First-principles data

hydroxylated rutile SnO2(110), with 4.7 terminal OH and 4.7 bridging OH per nm², surface O atom (bonded to 3 Sn, and to Zn of the adsorbate; 2.1 Å below the adsorbate-free surface's top heavy atom) beside the adsorbed product of the step O-H* + O-ZnEt* → (O)2Zn* + C2H6 (earlier: ZnEt2 binds at O-H and loses Et as C2H6), coverage 0.78 per nm²
functional: PBEsol ΔSCF on r²SCAN+rVV10 geometries
remark: its lab check passed, but had no case like this; the product may have lower forms
binding energy Eb of the oxygen 1s level with respect to the vacuum level of the surface without adsorbates (calibrated to one measured line): 536.09 eV
O 1s CLS relative to the substrate component: 0.15 eV

(101) surface of α-cristobalite SiO2 with a single-silanol density of 4.9 nm⁻², surface O atom (bonded to Si, and to Mn of the adsorbate; 0.2 Å below the adsorbate-free surface's top heavy atom) beside the adsorbed product of the step O-H* + Mn(MeCp)(CO)3 → O-Mn(CO)3* + MeCpH, coverage 0.61 per nm²
functional: HSE06 ΔSCF on r²SCAN+rVV10 geometries
remark: its lab check passed, but had no case like this; the product may have lower forms
binding energy Eb of the oxygen 1s level with respect to the vacuum level of the surface without adsorbates (calibrated to one measured line): 536.13 eV
O 1s CLS relative to the substrate component: -1.82 eV

bare (010) β-Ga2O3, surface O atom (bonded to 2 Ga, and to W of the adsorbate; 0.2 Å below the adsorbate-free surface's top heavy atom) beside reacted WF6 (split into F5W (on Ga and O) and F (on Ga)), coverage 0.73 per nm²
functional: HSE06 ΔSCF on r²SCAN+rVV10 geometries
remark: its lab check passed, but had no case like this; the surface is metastable, as it has a lower form; other products may be lower
binding energy Eb of the oxygen 1s level with respect to the vacuum level of the surface without adsorbates (calibrated to one measured line): 537.14 eV
O 1s CLS relative to the substrate component: 0.84 eV

hydroxylated α-Al2O3(0001) termination with 15.3 μ-OH/nm², surface O atom (bonded to 2 Al, and to Si of the adsorbate; accepting an H bond from O; 0.1 Å above the adsorbate-free surface's top heavy atom; one of 2 alike) beside the adsorbed product of the step O-H* + O-Si(OEt)3* → (O)2Si(OEt)2* + EtOH (earlier: Si(OEt)4 binds at O-H and loses OEt as EtOH), coverage 0.73 per nm²
functional: PBEsol ΔSCF on r²SCAN+rVV10 geometries
remark: its lab check passed, but had no case like this; the product may have lower forms
binding energy Eb of the oxygen 1s level with respect to the vacuum level of the surface without adsorbates (calibrated to one measured line): 535.32 eV
O 1s CLS relative to the substrate component: 0.98 eV

C-type (bixbyite) In2O3(111) without adsorbates, surface O atom (bonded to 3 In, and to C of the adsorbate; 0.2 Å above the adsorbate-free surface's top heavy atom) beside intact adsorbed hexafluoroacetylacetone (enol), coverage 0.56 per nm²
functional: HSE06 ΔSCF on r²SCAN+rVV10 geometries
remark: its lab check passed, but had no case like this
binding energy Eb of the oxygen 1s level with respect to the vacuum level of the surface without adsorbates (calibrated to one measured line): 536.51 eV
O 1s CLS relative to the substrate component: 1.61 eV

bare Pd(111) surface, O atom (in C5MoO5; bonded to C and Mo) of reacted Mo(CO)6 (split into C5MoO5 (on Pd) and CO (on Pd)), coverage 0.95 per nm²
functional: r²SCAN ΔSCF on r²SCAN+rVV10 geometries
remark: its lab check passed, but had no case like this; other products may be lower
O 1s BE (vs. EF, one-point calibration to experiment): 531.10 eV

bare monoclinic HfO2(001), O atom (bonded to 2 O) of intact adsorbed O3, coverage 0.95 per nm²
functional: HSE06 ΔSCF on r²SCAN+rVV10 geometries
remark: its lab check passed, but had no case like this; the surface is metastable, as it has a lower form; at best metastable, as a reacted form is lower; a bond of the surface opens; less sure, as electrons probably drifted into a level that the hole pulls down
binding energy Eb of the oxygen 1s level with respect to the vacuum level of the surface without adsorbates (calibrated to one measured line): 540.81 eV
O 1s CLS relative to the substrate component: 4.77 eV

bare Cu2O(111), surface O atom (bonded to 3 Cu, and to Si of the adsorbate; 0.1 Å above the adsorbate-free surface's top heavy atom) beside reacted SiCl4 (split into Cl3Si (on Cu and O) and Cl (on Cu)), coverage 0.81 per nm²
functional: r²SCAN ΔSCF on r²SCAN+rVV10 geometries
remark: its lab check passed, but had no case like this; another termination may be more stable; the surface is metastable, as it has a lower form; includes a rearrangement of the slab; other products may be lower
binding energy Eb of the oxygen 1s level with respect to the vacuum level of the surface without adsorbates (calibrated to one measured line): 537.32 eV
O 1s CLS relative to the substrate component: 1.58 eV
O 1s XPS shift due to initial-state effects, measured from the substrate's own peak: 0.73 eV
final-state contribution to the O 1s core-level shift relative to the substrate peak: 0.85 eV

bare hexagonal La2O3(0001), surface O atom (bonded to O and 4 La; 2.2 Å below the adsorbate-free surface's top heavy atom) beside reacted F2 (split into 2 × F (on La)), coverage 0.83 per nm²
functional: PBEsol ΔSCF on r²SCAN+rVV10 geometries
remark: its lab check passed, but had no case like this; other products may be lower; a little less sure, as it converged slowly
binding energy Eb of the oxygen 1s level with respect to the vacuum level of the surface without adsorbates (calibrated to one measured line): 536.36 eV

bare Al(111) surface, O atom (in C12H10Co2O6; bonded to C, and to 2 Al of the surface; one of 2 alike) of reacted dicobalt hexacarbonyl tert-butylacetylene (rearranged), coverage 0.91 per nm²
functional: RPBE ΔSCF on r²SCAN+rVV10 geometries
remark: its lab check passed, but had no case like this; other products may be lower
O 1s BE (vs. EF, one-point calibration to experiment): 532.18 eV

fluorinated ZnO(10-10) (wurtzite) with F at 11.9 per nm², O atom (in C5HF6O2; bonded to C, and to 2 Zn of the surface) of reacted hexafluoroacetylacetone (enol) (split into C5HF6O2 (on Zn) and H (on O)), coverage 0.75 per nm²
functional: r²SCAN ΔSCF on r²SCAN+rVV10 geometries
remark: its lab check passed, but had no case like this; the surface is metastable, as it has a lower form; other products may be lower
binding energy Eb of the oxygen 1s level with respect to the vacuum level of the surface without adsorbates (calibrated to one measured line): 538.62 eV
O 1s CLS relative to the substrate component: 1.45 eV
O 1s XPS shift due to initial-state effects, measured from the substrate's own peak: 0.58 eV
final-state contribution to the O 1s core-level shift relative to the substrate peak: 0.87 eV

OH-terminated amorphous Ta2O5 (4.7 OH nm⁻²), surface O atom (bonded to 2 Ta, and to Ta of the adsorbate; 1.8 Å below the adsorbate-free surface's top heavy atom) beside the adsorbed product of the step O-H* + Ta(NMe2)5 → O-Ta(NMe2)4* + HNMe2, coverage 0.79 per nm²
functional: r²SCAN ΔSCF on r²SCAN+rVV10 geometries
remark: its lab check passed, but had no case like this; one small patch, and a learned potential made the glass; the surface is metastable, as it has a lower form; the product may have lower forms
binding energy Eb of the oxygen 1s level with respect to the vacuum level of the surface without adsorbates (calibrated to one measured line): 535.23 eV
O 1s CLS relative to the substrate component: 0.00 eV
O 1s XPS shift due to initial-state effects, measured from the substrate's own peak: -0.01 eV
final-state contribution to the O 1s core-level shift relative to the substrate peak: 0.01 eV

(111) surface of iridium with 25% of its fcc hollows occupied by oxygen in a 2×2 superstructure, surface O atom (bonded to C of the adsorbate; 2.3 Å above the adsorbate-free surface's top heavy atom) beside reacted Cr(CO)6 (split into C4CrO4 (on Ir), CO2 (with O from the slab, with no bond to the surface) and CO (on Ir)), coverage 0.98 per nm²
functional: RPBE ΔSCF on r²SCAN+rVV10 geometries
remark: its lab check passed, but had no case like this; other products may be lower
O 1s BE (vs. EF, one-point calibration to experiment): 533.39 eV

clean C54-TiSi2(001) slab, O atom (in C6O5W; bonded to C; O-C 1.15 Å; one of 2 alike) of reacted W(CO)6 (split into C6O5W (on Si and Ti) and O (on Si and Ti)), coverage 0.64 per nm²
functional: PBEsol ΔSCF on r²SCAN+rVV10 geometries
remark: its lab check passed, but had no case like this; the thin slab distorts; the surface is metastable, as it has a lower form; other products may be lower; a charge-transfer final state, so the main line may lie higher
O 1s BE (vs. EF, one-point calibration to experiment): 532.78 eV

bare θ-TaN(0001), ending in Ta, O atom (in C6MoO6; bonded to C; one of 2 alike) of reacted Mo(CO)6 (split into C5MoO5 (on Ta) and CO (on Ta)), coverage 1.12 per nm²
functional: PBEsol ΔSCF on r²SCAN+rVV10 geometries
remark: its lab check passed, but had no case like this; the surface is metastable, as it has a lower form; other products may be lower; a charge-transfer final state, so the main line may lie higher
O 1s BE (vs. EF, one-point calibration to experiment): 532.66 eV

GaN(0001) surface with 3/4 of the topmost Ga atoms terminated by OH and the remaining 1/4 by H2O, surface O atom (bonded to H and Ga; accepting an H bond from N, donating an H bond to O; level with the adsorbate-free surface's top heavy atom) beside reacted SiMe3(NMe2) (turned into C5H16NSi (with H from the slab, with no bond to the surface)), coverage 0.95 per nm²
functional: HSE06 ΔSCF on r²SCAN+rVV10 geometries
remark: its lab check passed, but had no case like this; the slab has an unscreened polarization field; the surface is metastable, as it has a lower form; the slab's own field lowers the top's lines by roughly 0.2 eV against the substrate's; other products may be lower
binding energy Eb of the oxygen 1s level with respect to the vacuum level of the surface without adsorbates (calibrated to one measured line): 535.97 eV